Simulation summary

Task: estimate the r2SCAN result for a dilute Cu solute in Ti4C3N in Pm-3m (remark: it replaces N; with a chemical potential of -3.18 eV for the replaced atom).
Answer: heat of solution from its element 2.60 eV

Q: What does r2SCAN give for a dilute Cu solute in CrNb4S8 in P63/mmc (remark: it replaces Cr; with a chemical potential of -2.48 eV for the replaced atom)?
A: The heat of solution from its element is -0.54 eV.

Q: What does r2SCAN give for a single gallium impurity atom in L12 Ni3Ge (remark: it replaces Ge; with a chemical potential of -0.98 eV for the replaced atom)?
A: The heat of solution from its element is -1.15 eV.

Q: What does r2SCAN give for a dilute Sc solute in TiSi in Cmcm (remark: it replaces Ti; with a chemical potential of -1.52 eV for the replaced atom)?
A: The heat of solution from its element is -1.39 eV.